Simulation summary

compound & system & functional & remark & Fermi level, counted upwards from the conduction band minimum, at which the ion takes two electrons and parts into a neutral O vacancy and a distant ion (charge +1) [eV] \\
\hline
Cl on O's site in amorphous In-Ga-Zn oxide (In:Ga:Zn = 1:4:1) & mean over sites & HSE06 (relaxed in HSE06) & a learned potential made the glass; not checked against measurements; the sites that gave a value needn't be typical; some of the neutral vacancies are shallow in r2SCAN, and may ionise in a larger cell & 0.27 \\
F_O in a-InGaZnO$_{4}$ & fourfold O site in the pristine host, with Ga at 1.89 Å, Zn at 2.07 and 2.15 Å, and In at 2.13 Å & HISS & a learned potential made the glass; not checked against measurements; one site in one model & 0.28 \\
one F atom replacing one O atom in amorphous Ga-Zn oxide (Ga:Zn atomic ratio 2:1) & site: O, original bonds: O–Ga 1.84 Å, O–Ga 1.88 Å, O–Zn 1.96 Å & HISS & a learned potential made the glass; not checked against measurements; one site in one model; includes a lasting rearrangement of the glass & -0.05 \\
Cl on O's site in amorphous In-Ga-Zn oxide (In:Ga:Zn = 1:3:2) & at an O site originally bonded to Ga at 1.85 Å, In at 2.06 Å, In at 2.12 Å, Zn at 2.47 Å & HSE06 (relaxed in HSE06) & a learned potential made the glass; not checked against measurements; one site in one model & -0.36 \\